Computed values

When an In atom (neighbours O at 2.05, 2.18, 2.20 and 2.31 Å; nearest metal Zn at 3.04 Å; 1.93 Å from the defect) with the most spin in its sphere at an O vacancy with one H 2.4 Å away (charge 0; as H on metal; the missing O was bonded to 2 In and 1 Zn; the metals nearest to the vacant site are In at 1.9 Å, In at 2.3 Å, Zn at 2.4 Å, In at 3.2 Å and Zn at 3.3 Å) in a-InGaZnO4 at a low density of 5.53 g/cm³ is calculated with LAK on r2SCAN geometries (remark: not checked against measurements; a learned potential made the glass; the isotropic part lacks core polarization; this form is never the stable one in HSE06), the isotropic hyperfine interaction with the indium-115 nucleus is 4827 MHz, the smallest-magnitude principal value of the ¹¹⁵In hyperfine tensor is 4718 MHz, the A_mid(¹¹⁵In) (hyperfine principal value of intermediate magnitude) is 4719 MHz and the principal ¹¹⁵In hyperfine coupling constant of greatest magnitude is 5045 MHz. We ran HSE06 on r2SCAN geometries on an O atom (bonded to 1 In, 1 Ga and 1 Zn at 1.84 to 2.05 Å) in amorphous oxide with a metal composition of In:Ga:Zn = 2:1:2 (undefected host, quenched structure no. 5) (remark: such values missed their lab check; a learned potential made the glass) and found that its C_Q (e²qQ/h) of ¹⁷O is 5.85 MHz. When P_Si-F_O in Si2N2O in #36 (charge state 0, C1 symmetry) is calculated with PBEsol at r2SCAN's lattice, the length of the defect's F-Si bond is 1.592 Å. When the point defect In_La in hexagonal La2O3 is calculated with DFT (r2SCAN) (remark: this charge state isn't settled), the d_min(In–O), q = +3 is 2.22 Å and the off-center distance of the In dopant, charge state +3 is 0.49 Å. We ran DFT (r2SCAN) on GB diffusion of Cl in the Σ5 (210)[001] symmetric tilt GB of fcc Ag (remark: this method missed its lab check; may depend on the cell's width) and found that its chlorine interstitial or interstitialcy migration barrier in the [1-20] direction is 0.43 eV. When the etch step (*Si)3Si(CH3) + H2O(g) → (*Si)2Si(CH3)(OH) + *SiH (H2O breaking the Si-Si back bond) on H-terminated Si(111) (one H per surface Si atom) (1.15 nm² supercell) is calculated with r2SCAN+rVV10 (remark: its k-points omit Γ, so the gap may be too wide), the highest occupied level of the slab relative to the vacuum level before reaction is -4.89 eV and the slab LUMO energy vs. vacuum before the reaction step is -3.47 eV. We ran PBE0-D3(BJ)//ωB97X-D3(BJ) on an intermediate formed when Mo(CH2CHCH2)4 undergoes gas-phase ligand exchange with BH3 to yield MoH(CH2CHCH2)3 and BH2CH2CHCH2 (spin multiplicity 1, containing both the breaking and the forming bonds) (remark: not checked against measurements) and found that its enthalpy change from the free reactants at 298 K is -91.9 kJ mol⁻¹. When the aqueous cleavage of the Hf-N bond of HfF3-NH2 (a cluster model of the oxidised surface of a nitride of Hf) by HF with H3O⁺ (3 further explicit waters, etchant at 1 mol/L, its parts already together, a path on which the metal first binds the new group) is calculated with ωB97M-V/SMD//B3LYP-D4 (remark: this method missed its lab check; the change with temperature is unreliable; the metal has fewer neighbors than in many solids, so may react far more easily than its film; the metal may hold too few waters; ωB97M-V's barriers on metals are below measured ones), the free energy of activation ΔG_act (80 °C, max. rise from reactants or any prior minimum) is 47.2 kJ mol⁻¹ and the lg(k/s⁻¹) per bond from Eyring theory at 80 °C and c(preassociated etchant) = 1 mol/L is 5.9. We ran harmonic transition-state theory on r2SCAN+rVV10//rev-vdW-DF2 on the reaction Ti(CH3)Cl3* → Ti(CH2)Cl3* + H* on Al-terminated γ-TiAl(110) precovered with 3.7 CH3CH(CH2)CH3 per nm² (1.37 nm² cell) (remark: the same calculation in rev-vdW-DF2 missed its lab check on clean surfaces' barriers; the barrier may be too high, as the path starts above the reactants' lowest state; the surface itself rearranges; the layer rearranges into a higher form than its reference, and a lower one may exist; may include a further rebuilding of the surface; any barrier to entering the layer is left out; the slab's lower magnetic state isn't used; may be too fast, as any rise to the separated fragments isn't counted) and found that its log10 of the unblocked reaction probability per gas-surface encounter at 300 °C (no blocking by the layer) is -6.4. We ran r2SCAN+rVV10 on a short-circuited metal-ferroelectric-metal capacitor with (001)-oriented Pca21 HfO2 and IrAl(110) electrodes (thickness 8 cation planes, CsCl-structured IrAl strained in plane to the ferroelectric, atomically sharp interfaces, monodomain, polarization with respect to the cubic fluorite phase) (remark: this method missed its lab check; sensitive to the k-mesh; includes any change in the interface's bonding) and found that its change in the interfacial barrier EC − EF on ferroelectric switching (P away from minus toward the electrode) is -0.26 eV and its effective screening length λ_eff is -0.020 Å. When vanadium-doped R3m InGaZnO4 with a dopant concentration of 1.4×10²¹ cm⁻³ (11.1% of the gallium sites) (layered Ga/Zn ordering, periodically repeated neutral impurities of Cs symmetry, r2SCAN lattice of the pure host crystal, spin-orbit coupling not included) is calculated with LAK on r2SCAN geometries (remark: not checked against measurements; another form is close in energy, and other methods may prefer it; one dopant per cell can't show mixed charge states), the number of free carriers per dopant atom in the host bands is 0.00. When CH3OH* → CH3* + OH* on Mo(321) precovered with 6.3 Br atoms/nm² (1.11 nm² surface supercell) is calculated with harmonic transition-state theory on optB88-vdW//rev-vdW-DF2 (remark: the same calculation in rev-vdW-DF2 missed its lab check on clean surfaces' barriers; a structure isn't fully relaxed; the layer rearranges into a higher form than its reference, and a lower one may exist; a lower path, on which other bonds change too, may exist), the log10 k_fwd (s⁻¹) at 200 °C is 5.8, the log10 k_fwd (s⁻¹) at 300 °C is 7.5, the log10 k_fwd (s⁻¹) at 400 °C is 8.7 and the log10 of the site-normalized backward rate constant in s⁻¹ at unit coverages, 300 °C is -5.4.